First-principles data

When InGaSe2 (space group P4/nbm) is calculated with AM05 (remark: doubtful: it includes the strain energy of another functional's geometry), the excess enthalpy over a mechanical mixture of I4/mcm InSe and I4/mcm GaSe is 18.49 meV atom⁻¹.